Calculated properties

With r²SCAN with half a core hole, we obtain for an O atom (neighbours Zn at 1.91 Å (which has 4 O), In at 2.05 Å (4 O), In at 2.25 Å (6 O), In at 2.52 Å (6 O)) in amorphous InGaZnO4 of low density (5.53 g/cm³) (defect-free, quenched sample 6, 1 eV broadening, energy scale calibrated to ZnO's measured peak) (remark: such values missed their lab check; a learned potential made the glass) an oxygen K-edge XAS onset (0.25 Mb cross-section threshold) of 531.27 eV, an O K-edge XAS centroid (528–548 eV) of 538.64 eV, an oxygen K-edge absorption peak energy (1st of 5 peaks) of 533.3 eV, an energy position of oxygen K-edge XANES peak 2 of 5 of 535.1 eV, an energy of the 3rd of 5 peaks in the O K-edge XAS spectrum of 537.2 eV and an O K-edge XANES peak energy (peak 4 of 5) of 541.6 eV.
With rev-vdW-DF2 on r²SCAN+rVV10 geometries, we obtain for the reaction Hf-O + HBr → Hf-Br + H-O of one molecule with one Hf-O bond in Hf2Si2O5N2 (amorphous) (at one 2.02 Å bond picked for a low transition state, with the attacked Hf bonded to 3 O and 2 N, and the leaving O to 1 Si and 1 Hf at an angle of 104° to the bond) (remark: not checked against measurements; a learned potential made the glass; the search is unsure in glasses with a metal) an energy of the molecular precursor state relative to the gas-phase molecule plus the empty glass of 0.54 eV.
Calculations on a bilayer of GaSe-type GaInSe2 (Se-In-Ga-Se from the bottom) on GaSe-type GaInSe2 (Se-Ga-In-Se from the bottom) sliding from AbbA BccB to AbbA CaaC stacking (sites lettered from the bottom, anions in capitals) with optB86b-vdW (remark: not checked against measurements; sensitive to the choice of valence shells) yield a line energy of a shear domain wall in the Frenkel-Kontorova model of 0.622 eV/nm, an EDW (tensile wall, FK model) of 1.018 eV/nm and a domain wall (DW) width (tensile type, Frenkel-Kontorova estimate) of 6.28 nm.
With r²SCAN on r²SCAN+rVV10 geometries, we obtain for a C atom (in C13H17O4Zr; bonded to H, 2 C and Zr; C-C 1.49 to 1.53 Å, C-Zr 2.30 Å) of the adsorbed product of the step O-Zr(MeCp)2(OMe)* + O3 → O-Zr(MeCp)(OMe)(MeCpO3)* (earlier: Zr(MeCp)2Me(OMe) binds at O-H and loses Me as CH4) on α-cristobalite SiO2(101) surface with 4.9 single silanol groups per nm² (0.61 nm⁻² coverage) (remark: the product may have lower forms) a Q_Bader of C (ground state) of -0.33 e, a Bader charge on core-ionised C, counting the hole's positive charge of -1.18 e and a change in adsorbate Bader electron population from the ground state to the core-hole state (overestimates electron transfer) of 0.09.
Calculations on an extra Mg atom in amorphous Ru37Ta37N26 (relaxed from the largest voids, mean over sites) with PBEsol on r²SCAN geometries (remark: not checked against measurements; a learned potential made the glass) yield a solution energy referenced to bulk Mg of 0.52 eV.
Calculations on an In atom (bonded to 5 O at 2.06 to 2.62 Å) in amorphous In-Ga-Zn oxide (In:Ga:Zn = 2:3:1) (defect-free, quenched sample 3) with HSE06 on r²SCAN geometries (remark: such values missed their lab check, which had only other elements; a learned potential made the glass) yield a ¹¹⁵In NQCC (C_Q) of 551 MHz.
Calculations on the aqueous conversion of [GeF(H2O)2]⁺ (trigonal pyramidal, singlet) to [GeF(H2O)3]⁺ (seesaw, singlet) (balanced by liquid water) with r²SCAN-D4/SMD//B3LYP-D4 with no outer waters (remark: not checked against measurements) yield a standard Gibbs energy change (ΔG°, 25 °C) of 1.1 kJ mol⁻¹.
With DFT-r2SCAN, we obtain for a free-standing [100] NW (diameter 0.93 nm) of dimolybdenum nitride (I41/amd) (longitudinal transport at 300 K, one 24-atom Mo16N8 unit per period, from projections onto atom-centered spheres) a relative contribution of under-coordinated atoms to the ballistic conductance of 36.0 %.
Calculations on an ordered monolayer of the thiol C12H10S (R-SH → RS* + H*, R = biphenyl-4-yl, H* on a surface anion) on adsorbate-free wurtzite-structure ZnO(10-10) (2.98 × 10¹⁴ molecules/cm², 1 per cell) with BEEF-vdW on rev-vdW-DF2 geometries (remark: this kind of calculation missed its lab check; such changes were mostly too negative) yield a ΔWF upon coating (vacuum-level offset, band bending not included) of -0.61 eV.
Calculations on the elementary step N2O(ad) → N2(ad) + O(ad) on acac-modified Ir(111) (ligand density 3.1 nm⁻²) (1.61 nm² cell, acac: acetylacetonate) with rev-vdW-DF2 (remark: this method missed its lab check on clean surfaces' barriers; the layer has a lower arrangement that the search missed; the search may have missed a lower arrangement of the layer; the clean surface's cell may differ in width) yield a TS energy shift, covered minus clean surface, gas-referenced of -0.34 eV.
With rev-vdW-DF2, we obtain for SiH2I2* → SiH2I* + I* over Si-terminated tetragonal MoSi2(112) in the presence of 4.0 PF3 per nm² (1.24 nm² surface supercell) (remark: this method missed its lab check on clean surfaces' barriers; the layer has a lower arrangement that the search missed; the surface itself rearranges; counts from the reactant's rearranged layer; the top may be too high, as its layer is in a higher form than the reactant's; the search may have missed a lower arrangement of the layer; only an estimate, as no saddle converged; it binds differently on the clean surface) a TS energy shift, covered minus clean surface, gas-referenced of 0.28 eV.
Calculations on a freestanding anatase (I41/amd) TiO2 (101) slab with 6 cation layers (2x1 cell, bare film, Zr-doped at 1 Ti sites, cell area 39 Å², dopants at the surface cation sites) with PBEsol on r²SCAN+rVV10 geometries (remark: not checked against measurements) yield a solution energy (taking up monoclinic ZrO2 and giving off rutile TiO2) of 0.481 eV per Zr and a change in vacuum-level discontinuity on dopant incorporation (surface near the dopants minus remote surface) of 0.14 eV.
Calculations on Ru growth on Ru(0001) by thermal ALD, half-cycle A: RuH2(PF3)4, half-cycle B: HCOOH (doses: 10 Pa for 2 s then 100 Pa for 10 s, with 5 s purges) with a mean-field microkinetic model on r²SCAN+rVV10//rev-vdW-DF2 (worse than guessing on published processes) (remark: this model missed its lab check; no growth of Ru, with solid RuP favoured; that may be false, as this functional puts deposition too far uphill; a gap in growth may be false, as a full layer can jam in the model) yield a net Ru growth per cycle at 300 °C of 0.017 atoms/nm².
Calculations on one impact of a neutral 50 eV Ar atom on single-layer WSe2 nanosheet (normal incidence, aimed 0.1 Å from the center of the widest gap in the top layer, impact parameters 1.81 and 1.94 Å to two top-layer Se atoms, slab temperature 0 K, depth measured from the topmost host atom (negative above it)) with r²SCAN molecular dynamics (remark: one trajectory, not a mean) yield a potential energy gain after 135.6 fs of 16.41 eV and a potential energy gain after 474.7 fs of 11.09 eV.
With r²SCAN+rVV10//rev-vdW-DF2, we obtain for the reaction Ni(iPr-amd)2* + H* → Ni(iPr-amd)* + HiPr-amd* on Al-terminated Ni2Al3(10-11) (HiPr-amd: N,N'-diisopropylacetamidine, iPr-amd: N,N'-diisopropylacetamidinate) (remark: the same calculation in rev-vdW-DF2 missed its lab check; the barrier may be far too high, as the path may not begin at the reactant's lowest pose) an energy barrier measured from the isolated adsorbed reactants of 1.87 eV.
Calculations on vacancy-mediated Ca diffusion on the Al sublattice in theta-aluminum oxide (path: the lowest for long-range travel along one line, charge -4) with DFT-PBEsol (remark: depends on the cell's size; not checked against measurements) yield a barrier height for migration of 3.10 eV.
With r²SCAN+rVV10, we obtain for an O atom (in C5H7O2; bonded to C, and to Al of the surface; one of 2 alike) of the adsorbed product of the step Cu(acac)2 → Cu(acac)* + acac* on adsorbate-free Al(111) (0.91 nm⁻² coverage) (remark: the product may have lower forms) a bonded O–C distance of 1.28 angstrom, an O–Al bond length to the surface of 1.83 angstrom and a perpendicular height above the outermost heavy atom of the adsorbate-free substrate of 2.1 angstrom.
Calculations on acetylacetone (enol) adsorbed on hydroxylated monoclinic ZrO2(-111), with 2.3 terminal OH, 2.3 bridging OH and 2.3 H2O per nm² (coverage 0.75 per nm², reacted: split into C5H7O2 (on Zr) and H (on O), 1 O-H bond opened) with rev-vdW-DF2//r²SCAN+rVV10 (remark: not checked against measurements; other products may be lower) yield an adsorption energy of the reacted state relative to the gas-phase molecule (negative if exothermic) of -1.17 eV.
With r²SCAN ΔSCF, we obtain for a Ga atom (neighbours O at 1.82, 1.84 and 1.88 Å; H at 1.58 Å; nearest metal Ga at 3.03 Å; 1.58 Å from the defect) at an O vacancy holding one H (charge +1; as H on metal; the missing O was bonded to 3 Ga; nearest metals Ga at 1.7 Å, Ga at 1.9 Å, Ga at 2.3 Å, Ga at 3.0 Å and Ga at 3.7 Å) in a-Ga2O3 (remark: not checked against measurements; a learned potential made the glass; without the cell's charged background, about 0.2 eV higher per unit of positive charge) a Ga 2p XPS binding energy shift vs. the mean over Ga atoms in the defect-free film of 0.33 eV.
Calculations on an O vacancy with added Se near the interface of amorphous SiO2 on amorphous InGaZnO4 (1.3 Å into the amorphous InGaZnO4 from interface 1) with HISS (remark: one site in one model; the passivant doesn't stay bonded at the defect; includes a wider rearrangement of the stack; an unsure charge correction; the same calculation in HSE06 missed its lab check) yield a defect level (+6/+4) above EV of a-InGaZnO4 of 1.81 eV.
With HSE06 on r²SCAN+rVV10 geometries, we obtain for Ti-doped antipolar orthorhombic Pbca HfO2 with 12.5% of the cation sites occupied by Ti (-2% biaxial strain relative to the polar phase's (111) plane, lowest-energy orientation for this phase, one Hf28Ti4O64 SQS cell) (remark: not checked against measurements) a calculated energy gap (counting any defect levels) of 4.72 eV.
With transition-state theory on rev-vdW-DF2//r²SCAN+rVV10, we obtain for the etch step (*Si)2(*SiF)GeF + HF(g) → (*Si)2GeF2 + *SiHF (HF breaking the Ge-Si dimer bond) on Si0.5Ge0.5(100)-(2×1) with its dimer atoms each bearing one F (initial bond lengths at one Ge site: Ge–F 1.74 Å, Ge–Si 2.40, 2.41, 2.46 Å, cell area 1.22 nm²) (remark: r2SCAN+rVV10 missed its lab check on barriers; one random arrangement of the alloy) a log10 of the rate constant (s⁻¹) from the adsorbed state at 25 °C of -12.0, a log10 of the rate constant (s⁻¹) from the adsorbed state at 250 °C of -1.4 and a log10 of the rate constant (s⁻¹) from the adsorbed state at 600 °C of 4.3.
Calculations on one impact of a neutral 35 eV Ar atom on GaN(0001) with three Cl for every four top Ga atoms (straight down the normal, aimed 1.42 Å off the Cl atom sitting 1.8 Å above the top and 0.16 Å off the Ga atom sitting 0.1 Å below the top, slab at 0 K) with r²SCAN molecular dynamics (remark: not checked against measurements; one trajectory, not a mean) yield a number of unrestored bonds in the slab between the remaining atoms, after relaxing of 8 and a number of bonds formed in the slab between the remaining atoms after relaxation of 6.
Calculations on the dissociation CH3CH2I* → C2H5* + I* on the Mo(110) surface precovered with 1.1 toluene molecules per nm² (1.75 nm² surface supercell) with RPBE//rev-vdW-DF2 (remark: further bonds break past the saddle) yield an activation energy from the adsorbed reactant of 0.23 eV and an activation energy of the reverse reaction from the separately adsorbed products of 1.92 eV.